orthorhombic dicalcium stannide, 300 K | r2SCAN meta-GGA | 50% thermal conductivity accumulation frequency at 100 nm grain size: 50 cm^-1 | 90% thermal conductivity accumulation frequency at 100 nm grain size: 123 cm^-1
AgCuPSe4 (space group I-4), at 300 K | r2SCAN+rVV10 | 50% thermal conductivity accumulation frequency at 100 nm grain size: 29 cm^-1 | 90% thermal conductivity accumulation frequency at 100 nm grain size: 95 cm^-1
actinium oxychloride (space group P4/nmm), 300 K | r2SCAN meta-GGA | 50% thermal conductivity accumulation frequency at 100 nm grain size: 80 cm^-1 | 90% thermal conductivity accumulation frequency at 100 nm grain size: 341 cm^-1
KY3F10-type KYb3F10, 300 K | r2SCAN meta-GGA | 50% thermal conductivity accumulation frequency at 100 nm grain size: 56 cm^-1 | 90% thermal conductivity accumulation frequency at 100 nm grain size: 144 cm^-1
CdBe4Te5 (space group I-4m2), 300 K | r2SCAN+rVV10 | 50% thermal conductivity accumulation frequency at 100 nm grain size: 80 cm^-1 | 90% thermal conductivity accumulation frequency at 100 nm grain size: 124 cm^-1
C14 TaCo2, 600 K | r2SCAN meta-GGA | 50% thermal conductivity accumulation frequency at 100 nm grain size: 134 cm^-1 | 90% thermal conductivity accumulation frequency at 100 nm grain size: 228 cm^-1
MoTeO6 (space group R-3), at 300 K | r2SCAN meta-GGA | 50% thermal conductivity accumulation frequency at 100 nm grain size: 109 cm^-1 | 90% thermal conductivity accumulation frequency at 100 nm grain size: 217 cm^-1
Ca2BiSbO6 (space group R3), 600 K | r2SCAN meta-GGA | 50% thermal conductivity accumulation frequency at 100 nm grain size: 57 cm^-1 | 90% thermal conductivity accumulation frequency at 100 nm grain size: 286 cm^-1
BaMgZnS3 (space group Cmcm), 300 K | r2SCAN meta-GGA | 50% thermal conductivity accumulation frequency at 100 nm grain size: 74 cm^-1 | 90% thermal conductivity accumulation frequency at 100 nm grain size: 191 cm^-1
BaAl2S4 (space group I422), at 600 K | r2SCAN+rVV10 | 50% thermal conductivity accumulation frequency at 100 nm grain size: 87 cm^-1 | 90% thermal conductivity accumulation frequency at 100 nm grain size: 276 cm^-1
GaVO3 (space group Cmcm), 300 K | r2SCAN+U | 50% thermal conductivity accumulation frequency at 100 nm grain size: 143 cm^-1 | 90% thermal conductivity accumulation frequency at 100 nm grain size: 295 cm^-1
Co2Pt2O7 (space group Fd-3m), 300 K | r2SCAN+U | 50% thermal conductivity accumulation frequency at 100 nm grain size: 88 cm^-1 | 90% thermal conductivity accumulation frequency at 100 nm grain size: 271 cm^-1
Sm3CuSiS7 (space group P6_3), 600 K | r2SCAN meta-GGA | 50% thermal conductivity accumulation frequency at 100 nm grain size: 44 cm^-1 | 90% thermal conductivity accumulation frequency at 100 nm grain size: 116 cm^-1
AgInGeS4 (space group I-4), 300 K | r2SCAN+rVV10 | 50% thermal conductivity accumulation frequency at 100 nm grain size: 35 cm^-1 | 90% thermal conductivity accumulation frequency at 100 nm grain size: 81 cm^-1
MnTe2S6 (space group C2/m), at 600 K | r2SCAN+rVV10 | 50% thermal conductivity accumulation frequency at 100 nm grain size: 56 cm^-1 | 90% thermal conductivity accumulation frequency at 100 nm grain size: 133 cm^-1
Mg2Sn2AsP3 (space group C2), 600 K | r2SCAN+rVV10 | 50% thermal conductivity accumulation frequency at 100 nm grain size: 54 cm^-1 | 90% thermal conductivity accumulation frequency at 100 nm grain size: 143 cm^-1
CoSi(BO3)2 (space group R-3), 600 K | r2SCAN+U | 50% thermal conductivity accumulation frequency at 100 nm grain size: 150 cm^-1 | 90% thermal conductivity accumulation frequency at 100 nm grain size: 472 cm^-1
NiAlS2 (space group I2_12_12_1), 600 K | r2SCAN meta-GGA | 50% thermal conductivity accumulation frequency at 100 nm grain size: 55 cm^-1 | 90% thermal conductivity accumulation frequency at 100 nm grain size: 141 cm^-1
InSnMoO6 (space group P42nm), at 600 K | r2SCAN+U | 50% thermal conductivity accumulation frequency at 100 nm grain size: 96 cm^-1 | 90% thermal conductivity accumulation frequency at 100 nm grain size: 226 cm^-1
calcium tantalum oxynitride (space group Pmc2_1), 300 K | r2SCAN meta-GGA | 50% thermal conductivity accumulation frequency at 100 nm grain size: 82 cm^-1 | 90% thermal conductivity accumulation frequency at 100 nm grain size: 427 cm^-1
NiFeO3 (space group R3), 300 K | r2SCAN+U | 50% thermal conductivity accumulation frequency at 100 nm grain size: 111 cm^-1 | 90% thermal conductivity accumulation frequency at 100 nm grain size: 227 cm^-1
CoPO4 (space group Pnma), at 300 K | r2SCAN+U | 50% thermal conductivity accumulation frequency at 100 nm grain size: 92 cm^-1 | 90% thermal conductivity accumulation frequency at 100 nm grain size: 209 cm^-1
KSbS2 (space group C2/c), 300 K | r2SCAN+rVV10 | 50% thermal conductivity accumulation frequency at 100 nm grain size: 39 cm^-1 | 90% thermal conductivity accumulation frequency at 100 nm grain size: 161 cm^-1
RbHB2P2O9 (space group P2_1/c), 600 K | r2SCAN meta-GGA | 50% thermal conductivity accumulation frequency at 100 nm grain size: 217 cm^-1 | 90% thermal conductivity accumulation frequency at 100 nm grain size: 613 cm^-1
ZrSi2O6 (space group C2/c), at 300 K | r2SCAN meta-GGA | 50% thermal conductivity accumulation frequency at 100 nm grain size: 102 cm^-1 | 90% thermal conductivity accumulation frequency at 100 nm grain size: 351 cm^-1
InB4O7 (space group Pmn21), at 600 K | r2SCAN meta-GGA | 50% thermal conductivity accumulation frequency at 100 nm grain size: 295 cm^-1 | 90% thermal conductivity accumulation frequency at 100 nm grain size: 690 cm^-1
Ca3RuO6 (space group R-3), at 300 K | r2SCAN meta-GGA | 50% thermal conductivity accumulation frequency at 100 nm grain size: 78 cm^-1 | 90% thermal conductivity accumulation frequency at 100 nm grain size: 197 cm^-1
half-Heusler VRuSb (space group F-43m), 300 K | r2SCAN meta-GGA | 50% thermal conductivity accumulation frequency at 100 nm grain size: 89 cm^-1 | 90% thermal conductivity accumulation frequency at 100 nm grain size: 214 cm^-1
BaPb2BrF5 (space group P4/nmm), 300 K | r2SCAN meta-GGA | 50% thermal conductivity accumulation frequency at 100 nm grain size: 39 cm^-1 | 90% thermal conductivity accumulation frequency at 100 nm grain size: 174 cm^-1
Sn2GeSi (space group I-42d), 600 K | r2SCAN meta-GGA | 50% thermal conductivity accumulation frequency at 100 nm grain size: 56 cm^-1 | 90% thermal conductivity accumulation frequency at 100 nm grain size: 118 cm^-1
Sr5Mn5O13 (space group P4/m), 300 K | r2SCAN+U | 50% thermal conductivity accumulation frequency at 100 nm grain size: 75 cm^-1 | 90% thermal conductivity accumulation frequency at 100 nm grain size: 303 cm^-1
Ba2ScIrO6 (space group Fm-3m), 600 K | r2SCAN meta-GGA | 50% thermal conductivity accumulation frequency at 100 nm grain size: 82 cm^-1 | 90% thermal conductivity accumulation frequency at 100 nm grain size: 278 cm^-1